Simulation summary

With r2SCAN, we obtain for Rb2PdAsP [P21/m] (-2.4% biaxial strain in the (001) plane) a lowest zone-centre optic mode frequency (negative when imaginary) of 58.99 cm⁻¹. With r2SCAN, we obtain for trigonal Si₃C [P-3m1, No. 164] (uniaxially strained by +3% along [11-20]) a lowest zone-centre optic mode frequency (negative when imaginary) of 94.67 cm⁻¹. Calculations on NiWO4 [P2/c] (-1.5% biaxial strain in the (100) plane) with HSE06 (remark: not the ground state) yield a lowest zone-centre optic mode frequency (negative when imaginary) of 100.3 cm⁻¹. Calculations on orthorhombic ordered LaP₀.₇₅Sb₀.₂₅ [Cmmm, No. 65] (lattice parameters set to Y₄P₃Sb values) with PET-OMat-S (machine-learned potential) yield a lowest zone-centre optic mode frequency (negative when imaginary) of 72.98 cm⁻¹. With PBEsol, we obtain for monoclinic La₆As₂SbBi₃ [C2/m, No. 12] (under 6 GPa) a lowest zone-centre optic mode frequency (negative when imaginary) of 43.81 cm⁻¹. With HSE06, we obtain for tetragonal Pd₃W [I4/mmm, No. 139] (lattice parameters set to NbPd₃ values) a lowest zone-centre optic mode frequency (negative when imaginary) of 101.5 cm⁻¹. With HSE06+D3(BJ), we obtain for trigonal PtTiS₂Se₂ [P-3m1, No. 164] a lowest zone-centre optic mode frequency (negative when imaginary) of 42.94 cm⁻¹. With PBEsol, we obtain for tetragonal Pd₅ScS [P4/mmm, No. 123] a lowest zone-centre optic mode frequency (negative when imaginary) of 95.40 cm⁻¹, an e-ph resistivity at 300 K (I ∥ ab) of 47.20 uOhm cm, a phonon-limited electrical resistivity ρc at 300 K of 39.61 uOhm cm, an e-ph coupling constant of 0.310 and an electronic MFP λe (T = 300 K) of 5.865 nm. Calculations on monoclinic Sr₂SiF₈ [C2/m, No. 12] with r²SCAN+D3(BJ) yield a lowest zone-centre optic mode frequency (negative when imaginary) of 75.49 cm⁻¹, a mean clamped-ion dielectric constant of 2.044 and a mean long-wavelength refractive index of 1.430. With PBEsol, we obtain for tetragonal Au₈Cr [I4/mmm, No. 139] a lowest zone-centre optic mode frequency (negative when imaginary) of 64.44 cm⁻¹. With LDA, we obtain for orthorhombic SO₂ [P2₁2₁2₁, No. 19] (under 8 GPa) a lowest zone-centre optic mode frequency (negative when imaginary) of 107.7 cm⁻¹. With r2SCAN, we obtain for tetragonal RuCr₄ [I4/m, No. 87] (biaxial ε∥ = -2%, (001) plane) a lowest zone-centre optic mode frequency (negative when imaginary) of 184.8 cm⁻¹. Calculations on orthorhombic Al₄NP₃ [Amm2, No. 38] with PET-OMAD-S (machine-learned potential) yield a lowest zone-centre optic mode frequency (negative when imaginary) of 88.17 cm⁻¹. Calculations on orthorhombic AgPdRhZr [Pmmm, No. 47] with HSE06 yield a lowest zone-centre optic mode frequency (negative when imaginary) of 117.0 cm⁻¹. Calculations on tetragonal ordered InAs₀.₈Sb₀.₂ [I-4m2, No. 119] (uniaxially strained by +2.4% along [001]) with PBEsol yield a lowest zone-centre optic mode frequency (negative when imaginary) of 34.86 cm⁻¹. Calculations on trigonal Cd₂OS [P3m1, No. 156] (under 2 GPa) with PBEsol yield a lowest zone-centre optic mode frequency (negative when imaginary) of 35.56 cm⁻¹.